Calculated properties

Crystal, Symmetry, Case, Method, Calculated VBM–CBM gap [eV], measured
AlSc2Zr, P4/mmm, -, HSE12s+SOC, 0.00, -
InZn3ScO6, "R3m, rhombohedral", P = 4 GPa, evGW0@r2SCAN, 3.40, -
RhPt2Zr2Y, "I4mm, tetragonal", -, vdW-DF2, 0.00, -
HgYCsBr6, "P312, trigonal", P = 1 GPa, HSE06 hybrid DFT, 3.15, -
CoMo2Nb3, "P4/mmm, tetragonal", -, HSE06 hybrid DFT, 0.00, -
LiRuF6, P312, +3% biaxial strain in the (11-20) plane, QSGW, 6.81, -
AlRhBr6, "C2, monoclinic", using the RhAlCl6 cell parameters, HSE06+D3, 2.79, -
PtSn2HfS8, "C2/m, monoclinic", under biaxial strain of -1.5% in the (100) plane, DD-r2SCANH+SOC, 1.75, -
In2SnS, I-42d, +1.5% uniaxial strain along [110], mBEEF, 0.00, -
CaKRbH4, "I4mm, tetragonal", -, HISS+SOC, 4.99, -
ordered Mn2Ga0.5Al0.5, "Cmmm, orthorhombic", -, HSEsol, 0.00, -
NbRbSe3, "Cmc2_1, orthorhombic", "under biaxial strain of +2% in the (001) plane, other dimensions fixed", GGA-PBEsol, 0.00, -
HgKCsTe, "F-43m, cubic", -, r2SCAN meta-GGA, 2.27, -
AgGaSiSe4, I-4, -, HSE06 hybrid DFT, 2.60, AgGaSiSe4 (orthorhombic): band gap = 2.33 eV (300 K)
HfTiZr2S6Se2, Cm, -, rVV10, 0.44, -
Ir7Ag, "P4/mmm, tetragonal", under biaxial strain of -0.5% in the (110) plane, rSCAN, 0.00, -